Computed values

crystal; case; functional; remark; result
magnesium and tungsten co-doped tetragonal-phase ZrO2 (P42/nmc), at 6.25% and 6.25% of cation sites, respectively; stress-free, one quasi-random Zr28Mg2W2O64 cell; r2SCAN+rVV10; the tetragonal cell is distorted, and is tetragonal only on average; "Bader charge of Mg (average) 1.77 e; Bader charge of Zr (average) 2.69 e; Bader charge of W (average) 3.14 e; Bader charge of O (average) -1.33 e"
polar orthorhombic (Pca21) Hf0.25Zr0.75O2 with Mg on 3.12% of the cation sites and compensating vacancies on 1.56% of the O sites; stress-free, one quasi-random Zr24Hf7MgO63 cell; r2SCAN+rVV10; -; "Bader charge of Mg (average) 1.77 e; Bader charge of Zr (average) 2.69 e; Bader charge of Hf (average) 2.73 e; Bader charge of O (average) -1.35 e"